DFT results

an NbOI2-type monolayer of TaOClI (Cl above, I below), relaxed from a polar start / HSE06 on r²SCAN+rVV10 geometries (remark: not checked against measurements; it has no polar well) / electrostatic potential step (vacuum above minus below): -1.039 V
heterostructure of monolayer Bi2Se3 on polar monolayer α-In2Se3, 1×1-on-1×1 heterostructure, misfit strain in the polar layer, its tetrahedral side in contact, its dipole directed toward Bi2Se3 / optB86b-vdW (remark: not checked against measurements) / electrostatic potential step (vacuum above minus below): 1.104 V